Simulation summary

the reaction CH3OH* → CH3O* + H* on Mo(321) precovered with 2.7 CH2CHCH2 per nm², 1.11 nm² cell; harmonic transition-state theory on RPBE//rev-vdW-DF2 (remark: any barrier to entering the layer is left out); log10 of the reaction probability per collision from the gas (300 °C, if the layer doesn't block it): -5.1
Ru(dmpd)2* → Ru(CH<sub>3</sub>C(CH)CHC(CH<sub>2</sub>)CH<sub>3</sub>)(dmpd)* + H* step on a ruthenium(0001) surface precovered with 7.5 CO per nm², 1.59 nm² cell, dmpd: 2,4-dimethylpentadienyl; harmonic transition-state theory on rev-vdW-DF2 (remark: this method missed its lab check on clean surfaces' barriers; any barrier to entering the layer is left out; may be too fast, as any rise to the separated fragments isn't counted); log10 of the reaction probability per collision from the gas (300 °C, if the layer doesn't block it): 0.0